Computed values

DD-PBE0 on HSE06 geometries run on alpha-quartz SiO2, carbon at the oxygen position neighboring carbon at the oxygen position, charge +1, spin 1/2, about C1 symmetry, nucleus: O with 2 Si at 1.59 to 1.62 Å, 3.78 Å from the atom with the most spin (remark: this charge is never the stable one) finished: Fermi contact hyperfine coupling a_iso of ¹⁷O = -14.8 MHz, axial component of the ¹⁷O hyperfine tensor, (A∥ − A_iso)/2 = -1.88 MHz, ¹⁷O nuclear quadrupole coupling e²Qq/h = -5.49 MHz, Voronoi spin population of the atom = 0.011 electrons
PBEsol on HSE06 geometries run on polar orthorhombic HfO2 (Pca2_1), nitrogen at the oxygen position, charge 0, spin 1/2, on the O site with 3 Hf at a mean 2.10 Å, about C1 symmetry, nucleus: O with 4 Hf at 2.13 to 2.24 Å, 2.78 Å from the atom with the most spin (remark: the electron may be partly the host's own) finished: Fermi contact hyperfine coupling a_iso of ¹⁷O = -8.44 MHz, axial component of the ¹⁷O hyperfine tensor, (A∥ − A_iso)/2 = -4.78 MHz, ¹⁷O nuclear quadrupole coupling e²Qq/h = -1.56 MHz, Voronoi spin population of the atom = 0.030 electrons